Simulation summary

K2NaInI4 (P2/m) by AM05 -> electron effective mass m* 0.52 m0
tin zinc selenide SnZn₃Se₄ (R3m, rhombohedral) by DFT (r2SCAN) -> electron effective mass m* 0.62 m0
Ba₂Ag₂SeTeF₂ (P4mm, tetragonal) by WC -> electron effective mass m* 0.25 m0
Zn₃S₂Te (Imm2, orthorhombic) by DFT (PBEsol) -> electron effective mass m* 0.13 m0
Ga5P3As2 (Imm2) by WC (remark: doubtful) -> electron effective mass m* 0.08 m0
MgSn3O4 (Amm2) by hybrid DFT (HSE06) -> electron effective mass m* 0.31 m0
Ba₅SrS₂Se₄ (C2/m, monoclinic) by DFT (LDA) (remark: doubtful) -> electron effective mass m* 0.38 m0
Ag2ZnSiS4 (I-4) by hybrid DFT (HSE06) -> electron effective mass m* 0.23 m0